DFT results

According to vdW-DF3-opt2, the (100) surface of In10Sn4Bi (I4/m) (11.2 Å film) has a calculated E_g of 0.00 eV.
At the SevenNet-0 (machine-learned potential) level, In-site Al in delafossite copper indium oxide (R-3m, #166) (1/7 substitution) shows a substitutional energy of -3.30 eV.